[DFT-r2SCAN] ScAu₈ in #139: wavelength (dip in reflectance) = 520 nm, reflectance (dip in reflectance) = 36 %
[DFT-r2SCAN] K₃InC₁₂O₁₂F₁₈ in #147: bulk over shear modulus = 2.10, longitudinal sound speed = 2.71 km/s, transverse sound speed = 1.46 km/s, mean sound speed = 1.63 km/s, Debye temperature = 201 K, minimum lattice thermal conductivity = 0.54 W/(m K)
[DFT-r2SCAN] BaAg₃Ga₂ in #191: unscreened plasma energy of free electrons = 5.25 eV, least unscreened plasma energy over polarisations = 4.24 eV, lowest plasmon = 9.47 eV, plasmonic quality −ε1/ε2 at 633 nm = 0.89, sunlight absorbed by an opaque piece = 29 %, daylight through a 10 nm film = 30 %
[DFT-r2SCAN] Ni2ZnGa in P4/mmm: plasma frequency = 6.49 eV, rms Fermi velocity = 6.12 ×10⁵ m/s, resistivity times mean free path = 7.39 ×10⁻¹⁶ Ω m², lowest plasma frequency = 6.21 eV, highest plasma frequency = 6.62 eV, resistivity times mean free path along best axis = 7.24 ×10⁻¹⁶ Ω m²
[DFT-HSE06] Fr₂Cu₃SnF₁₂ in #166: calculated band gap = 4.66 eV
[r2SCAN+U] Cs₂K₄Cu₂O₅ in #5: field gradient Vzz (Cs) = -10.4 ×10²¹ V/m², field gradient's asymmetry (Cs) = 0.94, quadrupole coupling size (Cs) = 0.865 MHz, highest NQR line (Cs) = 0.168 MHz, field gradient Vzz (Cu) = 3.12 ×10²¹ V/m², field gradient's asymmetry (Cu) = 0.44
[DFT-r2SCAN] K₅TaO₅ in #15: cohesive energy with spin-orbit coupling = 4.49 eV/atom
[DFT-r2SCAN] Mg₄AgIn₂ in #65: field gradient Vzz (Ag) = -3.67 ×10²¹ V/m², field gradient's asymmetry (Ag) = 0.85, field gradient Vzz (In) = -9.71 ×10²¹ V/m², field gradient's asymmetry (In) = 0.37, quadrupole coupling size (In) = 181 MHz, highest NQR line (In) = 29.9 MHz
[DFT-r2SCAN] HfTiB₃ in #63: unscreened plasma energy of free electrons = 4.12 eV, least unscreened plasma energy over polarisations = 3.55 eV, lowest plasmon = 21.97 eV, sunlight absorbed by an opaque piece = 48 %, daylight through a 10 nm film = 24 %, width of hyperbolic range = 0.00 eV
[r2SCAN+rVV10] NbCl5 in P21/c: gap slope with pressure = -54.4 meV/GPa, calculated gap slope with log volume = 0.67 eV, calculated least direct gap slope with log volume = 0.51 eV, hydrostatic bulk modulus = 12.3 GPa
[DFT-r2SCAN] Y₂CoIrGa₄ in #38: resistivity times mean free path along worst axis = 26.5 ×10⁻¹⁶ Ω m²
[r2SCAN+rVV10] Ni₅SiTe₂ in #139: field gradient Vzz (Si) = -1.26 ×10²¹ V/m², field gradient's asymmetry (Si) = 0.00, field gradient Vzz (Te) = -9.17 ×10²¹ V/m², field gradient's asymmetry (Te) = 0.00